Computed values

Th2In (P63/mmc)
functional: r2SCAN
remark: the magnetic order is undecided
highest magnetic moment on any atom: 0.15 μ_B
magnetization: 0.05 T
absolute value of the spin polarization at EF: 15 %
ferromagnetic stabilization energy relative to the lowest competing magnetic order: 0.7 meV per magnetic atom